{"compound": "shorted capacitor of wurtzite Al0.67Sc0.33N (0001) on Mo(110) and under Ru(0001)", "system": "8 cation planes thick, ordered alloy with zigzag chains of the rarer cation, bcc Mo and hcp Ru strained to fit the film, abrupt single-domain model", "method": "r2SCAN+rVV10", "remark": "not checked against measurements", "lower principal strain of the bottom electrode to fit the film (positive if tensile) [%]": -4.3, "higher principal strain of the bottom electrode to fit the film (positive if tensile) [%]": 3.6, "lower principal strain of the top electrode to fit the film (positive if tensile) [%]": 4.4, "higher principal strain of the top electrode to fit the film (positive if tensile) [%]": 4.9}